Computed values

uncovered (0001) face of cobalt, surface Co atom (bonded to 9 Co, and to Sn of the adsorbate; level with the adsorbate-free surface's top heavy atom; one of 2 alike) beside reacted SnCl4 (split into Sn (on Co) and 4 × Cl (on Co)), adsorbed at a surface density of 1.19 × 10¹⁴ per cm² by PBEsol ΔSCF on r2SCAN+rVV10 geometries (remark: its lab check passed, but had no case like this; other products may be lower; about the mean of a spin-split line) => ΔBE(Co 2p3/2) vs. the substrate peak -0.15 eV